Computed values

* amorphous SiO2 with 4.1 OH per nm², Si2H6 adsorbed, 1.45 nm² cell, gas at 10 Pa: transition-state theory on HSE06-D3(BJ)//r2SCAN+rVV10 (remark: not checked against measurements; one patch of a glass that a learned potential made; the slab has a lower form) lg θeq for molecular adsorption at 250 °C, with no reactions considered -5.6